Simulation summary

Q: What does r2SCAN+rVV10 give for polar o-ZrO2 co-doped with cation-site V (6.25%) and anion-site N (3.12%) (at zero stress, one Zr30V2O62N2 SQS realization, spatially uniform switching, roles of polar and spacer layers exchanged)?
A: The volume per cation site at the transition state is 33.95 Å³ and the calculated VBM–CBM gap (at the transition state) is 2.74 eV.

Task: estimate the r2SCAN+rVV10 result for sphalerite-type AlN with Mg and Ge occupying 4.17% and 4.17% of the cation sublattice, respectively (0 GPa, Al44Mg2Ge2N48 quasirandom supercell, single configuration).
Answer: average volume per cation 21.01 Å³

Task: estimate the r2SCAN+rVV10 result for rock salt-type ZnO:Li,Al (4.17% Li, 4.17% Al, relative to all cations) (0 GPa, Zn44Li2Al2O48 quasirandom supercell, single configuration).
Answer: average volume per cation 19.03 Å³

Task: estimate the r2SCAN+rVV10 result for La/V-codoped HfO2 in the antipolar Pbca phase, 9.38 cation% La and 9.38 cation% V (0 GPa, Hf26La3V3O64 quasirandom supercell, single configuration).
Answer: average volume per cation 33.51 Å³

Task: estimate the r2SCAN+rVV10 result for Pca2₁ ZrO2 with 3.12% Be on cation sites, compensated by vacancies on 1.56% of O sites ((001) film, biaxial strain ε = +2%, one Zr31BeO63 quasirandom cell, lowest-lying unconstrained +P to −P path found, 32 f.u.) (remark: the saddle is unconfirmed).
Answer: volume per cation site at the transition state 35.02 Å³ and calculated VBM–CBM gap (at the transition state) 4.43 eV

Q: What does r2SCAN+rVV10 give for wurtzite ZnO with Ge on 4.17% of the cation sites and compensating vacancies on 4.17% of the cation sites (stress-free, one quasi-random Zn44Ge2O48 cell, uniform polarization reversal through the layered hexagonal structure)?
A: The volume per cation site at the transition state is 22.29 Å³, the c/a ratio at the transition state is 1.302 and the calculated VBM–CBM gap (at the transition state) is 1.25 eV.

Q: What does r2SCAN+rVV10 give for polar orthorhombic (Pca21) HfO2 with Ga on 9.38% of the cation sites and V on 9.38% of the cation sites (stress-free, one quasi-random Hf26Ga3V3O64 cell)?
A: The average volume per cation is 32.85 Å³ and the ⟨δ_polar⟩ of the anions from fluorite sites is 0.195 Å.

Task: estimate the r2SCAN+rVV10 result for polar o-Hf0.5Zr0.5O2 with 12.5% of the cations replaced by Ce ((001) epitaxial film, biaxial strain of +2%, alloy modelled by one Hf14Zr14Ce4O64 SQS, spatially uniform switching by oxygen transit through the metal planes, via Pbcm).
Answer: volume per cation site at the transition state 34.24 Å³ and calculated VBM–CBM gap (at the transition state) 1.93 eV

Task: estimate the r2SCAN+rVV10 result for Ga and Y co-doped wurtzite AlN (12.5% and 12.5% of cation sites, respectively) (zero stress, single Al36Ga6Y6N48 SQS, homogeneous polarization switching via the nonpolar h-BN-like phase).
Answer: volume per cation site at the transition state 21.50 Å³, c/a ratio at the transition state 1.280 and calculated VBM–CBM gap (at the transition state) 2.86 eV

Q: What does r2SCAN+rVV10 give for P42/nmc-phase Hf0.5Zr0.5O2 with 3.12% Al and 3.12% Gd cation substitution, compensated by vacancies on 1.56% of the O sites (0 GPa, Hf15Zr15AlGdO63 quasirandom supercell, single configuration)?
A: The average volume per cation is 33.39 Å³.

Task: estimate the r2SCAN+rVV10 result for polar Pca2₁ Hf0.5Zr0.5O2 with cation-site fractions of 3.12% Al and 3.12% P (0 GPa, Hf15Zr15AlPO64 quasirandom supercell, single configuration).
Answer: average volume per cation 33.59 Å³ and ⟨δ_polar⟩ of the anions from fluorite sites 0.242 Å

Q: What does r2SCAN+rVV10 give for non-centrosymmetric orthorhombic Pca21 ZrO2 with S on 1.56% of the anion positions (Zr32O63S cell at zero stress, coherent polarization reversal in which polar layers become spacers and vice versa) (remark: the band's highest image may be no saddle)?
A: The volume per cation site at the transition state is 34.54 Å³ and the calculated VBM–CBM gap (at the transition state) is 3.92 eV.

Task: estimate the r2SCAN+rVV10 result for polar Pca2₁ ZrO2 with cation-site fractions of 3.12% Ba and 3.12% Mo (at zero stress, one Zr30BaMoO64 SQS realization, spatially uniform switching, roles of polar and spacer layers exchanged).
Answer: volume per cation site at the transition state 34.64 Å³ and calculated VBM–CBM gap (at the transition state) 2.38 eV

Task: estimate the r2SCAN+rVV10 result for Zn and Ti co-doped wurtzite Al0.67Sc0.33N (2.08% and 2.08% of cation sites, respectively) (zero stress, single Al30Sc16TiZnN48 SQS, homogeneous polarization switching via the nonpolar h-BN-like phase).
Answer: volume per cation site at the transition state 22.15 Å³, c/a ratio at the transition state 1.297 and calculated VBM–CBM gap (at the transition state) 1.99 eV

Q: What does r2SCAN+rVV10 give for antipolar orthorhombic (Pbca) Hf0.5Zr0.5O2 with Ti on 12.5% of the cation sites (clamped to the polar phase's (111) plane at -2% biaxial strain, in its own lowest orientation, one quasi-random Hf14Zr14Ti4O64 cell)?
A: The average volume per cation is 31.94 Å³ and the mean in-plane stress (tensile positive) is -7.4 GPa.

Task: estimate the r2SCAN+rVV10 result for Pca2₁ Hf0.5Zr0.5O2 with 6.25% Eu on cation sites, compensated by vacancies on 1.56% of O sites (zero pressure, single Hf15Zr15Eu2O63 SQS realization, lowest switching path found with all atoms free to move independently, 32 f.u.) (remark: 4f levels left out).
Answer: volume per cation site at the transition state 34.00 Å³ and calculated VBM–CBM gap (at the transition state) 4.16 eV

Task: estimate the r2SCAN+rVV10 result for the tetragonal (P42/nmc) phase of HfO2 doped with Mg on 6.25% of cation sites, with 3.12% of the O sites vacant for charge compensation (epitaxial constraint: polar phase (001), biaxial strain -2%, orientation of lowest energy for this phase, 1 SQS, Hf30Mg2O62) (remark: the tetragonal cell is distorted, and is tetragonal only on average).
Answer: average volume per cation 32.38 Å³ and mean in-plane stress (tensile positive) -4.6 GPa

Task: estimate the r2SCAN+rVV10 result for Ca and Hf co-doped wurtzite AlN (16.7% and 16.7% of cation sites, respectively) ((0001) film, biaxial strain ε = +2%, one Al32Ca8Hf8N48 quasirandom cell, lowest-lying unconstrained +P to −P path found, 48 f.u.).
Answer: volume per cation site at the transition state 24.60 Å³, c/a ratio at the transition state 1.492 and calculated VBM–CBM gap (at the transition state) 2.55 eV

Q: What does r2SCAN+rVV10 give for tetragonal (P42/nmc) ZrO2 with Al on 12.5% of the cation sites and compensating vacancies on 3.12% of the O sites (clamped to the polar phase's (111) plane at 0% biaxial strain, in its own lowest orientation, one quasi-random Zr28Al4O62 cell) (remark: the tetragonal cell is distorted, and is tetragonal only on average)?
A: The average volume per cation is 33.24 Å³ and the mean in-plane stress (tensile positive) is 1.6 GPa.

Q: What does r2SCAN+rVV10 give for wurtzite GaN with Li on 4.17% of the cation sites and Ti on 8.33% of the cation sites (stress-free, one quasi-random Ga42Ti4Li2N48 cell, lowest unconstrained path found for polarization reversal in 48 formula units)?
A: The volume per cation site at the transition state is 23.30 Å³, the c/a ratio at the transition state is 1.641 and the calculated VBM–CBM gap (at the transition state) is 2.09 eV.

Task: estimate the r2SCAN+rVV10 result for polar Pca2₁ HfO2 with cation-site fractions of 3.12% Ba and 3.12% Mo (zero pressure, single Hf30BaMoO64 SQS realization, lowest switching path found with all atoms free to move independently, 32 f.u.).
Answer: volume per cation site at the transition state 33.72 Å³ and calculated VBM–CBM gap (at the transition state) 2.56 eV

Q: What does r2SCAN+rVV10 give for polar Pca2₁ ZrO2 with cation-site fractions of 6.25% Zn and 6.25% W (zero stress, one Zr28Zn2W2O64 SQS supercell, coherent switching path through the t-phase)?
A: The volume per cation site at the transition state is 33.83 Å³ and the calculated VBM–CBM gap (at the transition state) is 3.13 eV.

Task: estimate the r2SCAN+rVV10 result for layered hexagonal (held flat) GaN with Mg on 6.25% of the cation sites and W on 2.08% of the cation sites (stress-free, one quasi-random Ga44Mg3WN48 cell).
Answer: average volume per cation 22.30 Å³ and ratio of the c to the a lattice parameter 1.406

Task: estimate the r2SCAN+rVV10 result for polar o-HfO2 with 12.5% of the cations replaced by Ti (ε = +2% (biaxial), (111) film, Hf28Ti4O64 SQS supercell, uniform P reversal along the tetragonal-mediated path) (remark: the tetragonal structure is distorted).
Answer: volume per cation site at the transition state 33.42 Å³ and calculated VBM–CBM gap (at the transition state) 3.42 eV

Task: estimate the r2SCAN+rVV10 result for Pca2₁ ZrO2 with 6.25% Nd on cation sites, compensated by vacancies on 1.56% of O sites ((001) layer biaxially strained by -2%, one Zr30Nd2O63 quasirandom cell, no configurational averaging).
Answer: average volume per cation 33.55 Å³, ⟨δ_polar⟩ of the anions from fluorite sites 0.291 Å and mean in-plane stress (tensile positive) -9.0 GPa

Q: What does r2SCAN+rVV10 give for Sn-doped antipolar orthorhombic Pbca HfO2 with 6.25% of the cation sites occupied by Sn (epitaxial constraint: polar phase (001), biaxial strain -2%, orientation of lowest energy for this phase, 1 SQS, Hf30Sn2O64)?
A: The average volume per cation is 32.92 Å³ and the mean in-plane stress (tensile positive) is 0.6 GPa.

Q: What does r2SCAN+rVV10 give for zinc-blende-type Zn0.67Mg0.33O alloyed with Al, with cation-site fractions of 4.17% Al and 2.08% compensating vacancies (0 GPa, Zn29Mg16Al2O48 quasirandom supercell, single configuration)?
A: The average volume per cation is 23.29 Å³.

Task: estimate the r2SCAN+rVV10 result for polar o-HfO2 co-doped with cation-site Gd (12.5%) and anion-site F (6.25%) (zero stress, one Hf28Gd4O60F4 SQS supercell, coherent switching path through the t-phase) (remark: 4f levels left out).
Answer: volume per cation site at the transition state 34.15 Å³ and calculated VBM–CBM gap (at the transition state) 5.08 eV

Task: estimate the r2SCAN+rVV10 result for rock salt-type AlN:Zn,Sn (12.5% Zn, 12.5% Sn, relative to all cations) (0 GPa, Al36Zn6Sn6N48 quasirandom supercell, single configuration).
Answer: average volume per cation 17.93 Å³

Task: estimate the r2SCAN+rVV10 result for Be and Ti co-doped wurtzite AlN (25% and 25% of cation sites, respectively) (zero pressure, single Al24Be12Ti12N48 SQS realization, lowest switching path found with all atoms free to move independently, 48 f.u.).
Answer: volume per cation site at the transition state 20.59 Å³, c/a ratio at the transition state 1.558 and calculated VBM–CBM gap (at the transition state) 1.95 eV

Q: What does r2SCAN+rVV10 give for wurtzite ZnO with 4.17% Li on the cation sublattice compensated by V_O on 2.08% of O sites (0 GPa, Zn46Li2O47 quasirandom supercell, single configuration)?
A: The average volume per cation is 23.46 Å³, the ratio of the c to the a lattice parameter is 1.608 and the ū (cell-averaged internal parameter) is 0.3811.

Q: What does r2SCAN+rVV10 give for polar orthorhombic (Pca21) Hf0.5Zr0.5O2 with Sr on 3.12% of the cation sites and compensating vacancies on 1.56% of the O sites ((111) film at -2% biaxial strain, one quasi-random Zr16Hf15SrO63 cell, uniform polarization reversal with oxygen crossing the cation planes, through Pbcm)?
A: The volume per cation site at the transition state is 32.53 Å³ and the calculated VBM–CBM gap (at the transition state) is 3.92 eV.